Calculated properties

r²SCAN gives orthorhombic LiAg3O2 [Amm2, no. 38] (remark: doubtful: the cell and its end members may not have kept one structure) a formation energy referenced to the P42/mnm phases of Li2O and Ag2O of -28.49 meV atom⁻¹.